First-principles data

Calculations on the recoil ejection of F from the surface of F/Ru(0001) at a coverage of 1.3 atoms/nm² (kick along the outward normal to the F atom, which has 3 F-Ru bonds to the surface and is outermost, 0.76 nm² cell at 0 K) with DFT-r2SCAN yield a mean length of its F-Ru bonds to the surface (before the kick) of 2.26 Å, a Bader charge of the kicked F (before the kick) of -0.67 e and a mean Bader charge of the Ru bonded to it (before the kick) of 0.13 e.